isolated slab with 6 metal-atom layers built from bulk P21/c ZrO2 in the (001) orientation, 2×1 cell, bare, doped with 1 N for O and 1 F for O per 54 Å² cell, dopants in the second cation layer; one-shot HSE06 on r2SCAN+rVV10 orbitals and geometries (remark: the same calculation in r2SCAN+rVV10 missed its lab check); segregation energy from the film's middle (negative if favorable) -0.081 eV per N